First-principles data

Within r²SCAN+rVV10, wurtzite Al0.83Sc0.17N alloyed with Gd at 8.33% of the cation sites (no applied stress, one SQS realization with cell contents Al36Sc8Gd4N48) (remark: this method missed its lab check) is found to have a high-frequency dielectric constant perpendicular to the c axis of 4.92 and a high-frequency relative permittivity ε∞ along c of 5.10.